amorphous 2:1:2 indium-gallium-zinc oxide, In atom (with a share of the trapped electrons; neighbours O at 2.11, 2.18 and 2.25 Å; nearest metal In at 2.89 Å; 4.06 Å from the defect) at interstitial H (charge -1; as a hydroxyl; nearest metals Zn at 2.4 Å, In at 2.5 Å, Zn at 2.7 Å, In at 2.9 Å and In at 3.0 Å) / LAK ΔSCF on r²SCAN geometries (remark: not checked against measurements; a learned potential made the glass; it may ionize in a larger cell; metals trap two of the electrons, and in HSE06 such forms are almost never as stable as charge +1; without the cell's charged background, about 0.2 eV higher per unit of positive charge) / In 3d binding energy relative to the average for indium in the defect-free film: -0.51 eV